DFT (r2SCAN) gives Ba2MoO3F4 in Cc an atomic volume of 15.7 Å³/atom.

DFT (r2SCAN) predicts that InSnF3 in R3m has an atomic volume of 23.9 Å³/atom.